Q: What does HSE06 give for H₆O₂ZrF₆ (space group C2/c, no. 15)?
A: The clamped-ion dielectric permittivity ε(∞) is 2.18, the n is 1.48, the optical birefringence is 0.051, the below-bandgap Fresnel reflectance is 0.037 and the electronic dipole polarizability is 9.10 Å³ per formula unit.

Task: estimate the r²SCAN result for PbSrSiO₄ (space group P2₁2₁2₁, no. 19).
Answer: largest linear electro-optic coefficient 2.30 pm/V, (n³r)_max 17.1 pm/V and maximum electro-optic figure of merit n³r/ε (ε along the field) 0.85 pm/V

Task: estimate the r²SCAN result for Cu₂BS₃ (space group Cc, no. 9).
Answer: calculated band-gap energy 0.0 eV

Q: What does r2SCAN + SOC give for holes in CrB-type vanadium monoboride (remark: The undoped crystal's own electrons and holes change the coefficient by 10 μV/K or more up to 10²¹ per cm³ at 300 K, up to 10²¹ at 600 K and up to 10²¹ at 900 K, and the second set's often at heavier doping and lower temperature too. Those values, of which some even have their sign reversed, hang on the overlap, and on giving electrons and holes the same relaxation time. r2SCAN can close a real gap. HSE06 gives these bands no gap)?
A: The Seebeck coefficient (1e+18 cm⁻³ doping, 600 K) is -31 μV/K, the Seebeck coefficient (1e+19 cm⁻³ doping, 600 K) is -31 μV/K, the Seebeck coefficient (1e+20 cm⁻³ doping, 600 K) is -32 μV/K and the Seebeck coefficient (1e+21 cm⁻³ doping, 600 K) is -33 μV/K.

Task: estimate the r2SCAN and HSE06 result for PdGd₂BaO₅ (space group P4/mbm, no. 127).
Answer: εs 25

Q: What does r²SCAN give for ordered Mg₀.₇₅Cd₀.₂₅O (space group Pmmm, no. 47)?
A: The rms vibrational amplitude of magnesium along a single axis at T = 0 K is 0.050 Å, the rms vibrational amplitude of cadmium along a single axis at T = 0 K is 0.033 Å and the rms vibrational amplitude of oxygen along a single axis at T = 0 K is 0.055 Å.

Task: estimate the r²SCAN result for Nb3GaC (space group Cmcm).
Answer: phonon cutoff energy 84 meV

Q: What does r2SCAN and r2SCAN+rVV10 give for Ca2ZnBiSb (space group Cmc21)?
A: The εs is 22.

Q: What does r²SCAN give for CaGeSeO6 (space group P-31c) (remark: without LO-TO splitting)?
A: The top zone-centre optical mode is 766 1/cm.

Task: estimate the r²SCAN result for BaCu₂SnS₄ (CBTS) (space group P3₁21, no. 152).
Answer: C11 94.8 GPa, C12 38.8 GPa, C13 42.1 GPa, C33 96.9 GPa, C44 28.3 GPa and C14 -0.7 GPa

Q: What does r2SCAN+rVV10 and r2SCAN give for MgHgSe2 (space group Pmn21)?
A: The maximum longitudinal piezoelectric modulus e is 0.38 C/m², the maximum longitudinal piezoelectric coefficient d33* is 9.1 pC/N, the largest shear piezoelectric strain coefficient is 16.0 pC/N, the absolute value of the hydrostatic piezoelectric modulus dh is 0.9 pC/N, the largest longitudinal piezoelectric voltage constant is 82.1 mV m/N and the largest squared thickness coupling factor is 1.8 %.

Task: estimate the HSE06 + SOC result for Ge₃As₂P (space group C2/m, no. 12).
Answer: intrinsic thermopower along the most conductive direction at 600 K 555 μV/K, intrinsic thermopower along the most conductive direction at 900 K 349 μV/K, undoped Seebeck coefficient along the second-best conducting direction at 600 K -218 μV/K, undoped Seebeck coefficient along the second-best conducting direction at 900 K -164 μV/K, thermoelectric power of the undoped crystal along its least conducting principal axis at 600 K -913 μV/K and thermoelectric power of the undoped crystal along its least conducting principal axis at 900 K -696 μV/K